Simulation summary

- orthorhombic Pb5S2Se3 (space group Immm): r2SCAN a 4.306 Å, cell length b 6.105 Å, lattice constant c 21.56 Å
- CaZnAsCl, Se substituting for Cl in a sheet, 1 in 8: HSE06 (remark: doubtful) WF 5.39 eV
- CaCo3V4O12 (space group Im-3), N substituting for O, 1 in 24: r2SCAN DOS near EF (about ±0.4 eV) 0.312 states/eV per atom, spin polarization near the Fermi level 89.22 %, total spin magnetic moment of the cell 25 μB
- Ca4Pt3 (space group R-3m), (10-11) surface, 12.4 Å film: r2SCAN WF 2.61 eV
- tetragonal Ni2ZrSi2 (space group I4/mmm): vdW-DF3-opt1 DOS near EF (about ±0.4 eV) 0.609 states/eV per atom
- monoclinic SrSe2 (space group C2/c): r2SCAN calculated E_gap 0.88 eV
- YAlGe2O7 (space group C2), neutral O interstitial, 33-atom cell: PBEsol calculated widest gap in the density of states around EF 2.771 eV, calculated energy gap between occupied and unoccupied states 2.771 eV
- trigonal Al2In3Sc3N8 (space group P3m1): DSH calculated widest gap in the density of states around EF 3.131 eV, calculated energy gap between occupied and unoccupied states 3.131 eV
- monoclinic FrAsSe3 (space group P2_1): PET-MAD-S 1.6 (machine-learned potential) (remark: without LO-TO splitting) highest optical phonon frequency at Γ 294 cm^-1
- L21 AlFe2Mn: SCAN+rVV10 (remark: not the ground state; doubtful: the result may owe much to the strain of another method's geometry) DOS near EF (about ±0.4 eV) 1.158 states/eV per atom, spin polarization near the Fermi level -9.29 %, largest on-site spin moment 1.913 μB
- tetragonal Al2Ga2InP5(100) slab (space group I-4m2), 5.9 Å thin film: r2SCAN+D3(BJ) valence band maximum below the vacuum level 5.46 eV
- B8 AlP, Au on the Al site, substituted fraction x = 1/18: LDA DOS near EF (about ±0.4 eV) 0.211 states/eV per atom
- ErPdGa (space group Pnma): PBEsol net magnetization 0.85 μB per atom
- rhombohedral ScBiTe3 (space group R3m), freestanding sheet, 2 layers thick: r2SCAN (remark: doubtful) CBM depth below vacuum 5.21 eV
- monoclinic Al6P5Sb (space group C2): r2SCAN+D3(BJ) V/N 21.5 Å^3/atom
- orthorhombic Cd2SeTe (space group Pmm2), Bi on the Se site (site 2 of 3), substituted fraction x = 1/6: HSE06 calculated widest gap in the density of states around EF 0.771 eV, calculated energy gap between occupied and unoccupied states 0.000 eV
- orthorhombic Sn4Ag11Ni (space group Pmm2): r2SCAN+SOC DOS near EF (about ±0.4 eV) 0.326 states/eV per atom
- A15 Nb3Ge, Sc on the Nb site, doped with 16.7% scandium: r2SCAN DOS near EF (about ±0.4 eV) 1.043 states/eV per atom
- trigonal Ga2Rh2Ge (space group P-3m1), neutral H interstitial, calculated in a cell of 30 atoms: r2SCAN DOS near EF (about ±0.4 eV) 0.409 states/eV per atom
- hexagonal Ni3Ba (space group P6_3/mmc): r2SCAN DOS near EF (about ±0.2 eV) 0.812 states/eV per atom
- La3Si2C2 (space group I4/mmm), (100) surface, 3.8 Å film: HSE06 (remark: doubtful: it includes the strain energy of another functional's geometry) surface energy σ 1.01 J m⁻²
- FeSn2 (space group Fmmm), Si substituting for Sn (site 2 of 2), 1 in 24: LDA (remark: doubtful: it includes the strain energy of another functional's geometry) substitution energy E_sub 0.17 eV
- WC-type NbN, Sc on the Nb site, substituted fraction x = 1/18: r2SCAN substitution energy E_sub -0.04 eV
- rhombohedral ScKSeTe (space group R3m), neutral vacancy on the Te sublattice, calculated in a cell of 28 atoms: MS1 calculated widest gap in the density of states around EF 1.158 eV, calculated energy gap between occupied and unoccupied states 0.000 eV
- monoclinic AlAg2La8 (space group C2/m): r2SCAN+SOC (remark: doubtful: it includes the strain energy of another functional's geometry) formation energy per atom -0.18 eV per atom
- Al2VTi, (100) thin film, approximately 8 Å in thickness, {110}-oriented in the parent tetragonal frame, indium in place of the outermost aluminum: PBEsol (remark: doubtful) spin polarization near the Fermi level -4.13 %
- hexagonal Sn3In7 (space group P6_3mc), Pb on the In site (6-fold site), substituted fraction x = 1/28: PBEsol substitution energy E_sub 0.09 eV
- hexagonal AlIn2La6(10-10) slab (space group P-62m), 21.9 Å thin film: PBEsol WF 2.91 eV
- trigonal Mn4NbZr(10-10) slab (space group P-3m1), 8.3 Å thin film: PET-OMat-S (machine-learned potential) surface energy σ 2.37 J m⁻²
- monoclinic Nb2Sn2PtS10 (space group Cm): PET-MAD-S 1.6+D3(BJ) (machine-learned potential) (remark: without LO-TO splitting) highest optical phonon frequency at Γ 379 cm^-1
- monoclinic WNbTa2Si8 (space group P2/m), vanadium on the Ta site (site 2 of 2), substituted fraction x = 1/8: HSE06 DOS near EF (about ±0.4 eV) 0.197 states/eV per atom
- monoclinic HfO2 (space group C2/m): r2SCAN minimum atomic pair distance r_min 2.028 Å